Computed values

crystal; symmetry; case; theory; remark; formation energy E_f [eV]
MnO; R-3m; neutral O vacancy, 28-atom cell, O-rich; GGA-PBE; -; 4.06
Al6PAs5; P3m1; neutral As monovacancy (VAs) (site 1 of 5), vs. pure elements, 36 atoms/cell; PBE+D3; doubtful: it includes the strain energy of another functional's geometry; 3.68
KMgScN2; P-4m2; neutral Mg vacancy, 40-atom cell, from the pure elements; GGA-PBEsol; -; 4.54
CsKO; F-43m; neutral K-on-Cs antisite, 48-atom cell, from the pure elements; GGA-PBEsol; doubtful: it includes the strain energy of another functional's geometry; -0.18
ZnCd3Se4; P-43m; neutral Se vacancy, 32-atom cell, from the pure elements; GGA-PBE; -; 2.55
rutile-type ZrO2; -; neutral interstitial N (N_i), 24-atom host supercell, O-rich regime; GGA-PBEsol; doubtful: it includes the strain energy of another functional's geometry; 3.91
3C-SiC; F-43m; neutral Si vacancy, 32-atom cell, Si-rich; r2SCAN meta-GGA; -; 7.96
NbZr3O8; Pmm2; neutral O monovacancy (VO) (site 2 of 6), vs. pure elements, 24 atoms/cell; MACE-MPA-0 (machine-learned potential); -; 5.86
GeSi5C5Sn; Cm; neutral Si monovacancy (VSi) (site 2 of 5), vs. pure elements, 36 atoms/cell; PET-MAD-S 1.6 (machine-learned potential); -; 4.44
HgBa2CuO4; P4/mmm; neutral O vacancy (5-fold site), 32-atom cell, from the pure elements; MACE-MPA-0 (machine-learned potential); -; 2.54
ordered Sn0.5Ge0.5O; P4/nmm; neutral native O interstitial (O_i), vs. pure elements, 32 atoms/cell; DFT-LDA; doubtful: it includes the strain energy of another functional's geometry; -2.47
ordered Ga0.5In0.5N; P3m1; neutral native N interstitial (N_i), vs. pure elements, 36 atoms/cell; r2SCAN meta-GGA; -; 3.22